First-principles data

HSEsol predicts that tetragonal RaAgSF (space group P4/nmm) (uniaxially strained by -1.5% along [001]) has a calculated direct band gap of 2.166 eV.